## orthorhombic Np2PuS6 in Immm
r2SCAN meta-GGA results
magnetic moment: 1.1 μB per atom

## La5Y3 in Pmmm
r2SCAN meta-GGA results
magnetic moment: 0.0 μB per atom

## BaMoF5 in P212121
r2SCAN+U results
magnetic moment: 0.4 μB per atom

## L21 CeCu2In
r2SCAN meta-GGA results
magnetic moment: 0.2 μB per atom

## orthorhombic Cu2InF6 in Pnnm
r2SCAN+U results
magnetic moment: 0.1 μB per atom

## Pb2PuCl8 in C2/m
r2SCAN+rVV10 results
magnetic moment: 0.4 μB per atom

## Au2ScO4 in C2/c
r2SCAN meta-GGA results
magnetic moment: 0.0 μB per atom

## hexagonal Ni5Si in P-62m
r2SCAN meta-GGA results
magnetic moment: 0.0 μB per atom

## trigonal AgPuF6 in P-31c
r2SCAN+U results
magnetic moment: 0.4 μB per atom

## orthorhombic VNi5Pt2 in Pbam
r2SCAN meta-GGA results
magnetic moment: 0.3 μB per atom

## GdVOSe2 in C2/m
r2SCAN meta-GGA results
magnetic moment: 0.0 μB per atom

## cubic triiron silicide in Pm-3n
r2SCAN meta-GGA results
magnetic moment: 1.9 μB per atom
measured: Fe3Si (DO3, Fm-3m): saturation moment per atom = 1.2 μB (extrapolated to 0 K)

## cubic Mn3Ni2Si in Fd-3m
r2SCAN meta-GGA results
magnetic moment: 0.7 μB per atom

## cubic TiCrMnIr in F-43m
r2SCAN meta-GGA results
magnetic moment: 0.5 μB per atom

## orthorhombic GdCuSnSe3 in Cmcm
r2SCAN meta-GGA results
magnetic moment: 0.0 μB per atom

## orthorhombic Gd3ONTe2 in Pnma
r2SCAN meta-GGA results
magnetic moment: 0.0 μB per atom